formula & space group & method & result \\
\hline
HgTe3Zn2 & Cmc21, #36 & HSE06 hybrid DFT & theoretical Eg 1.47 eV \\
monoclinic Gd2MoO6 & - & r2SCAN+U+rVV10 & shear modulus G 57 GPa; modulus of elasticity in tension 148 GPa \\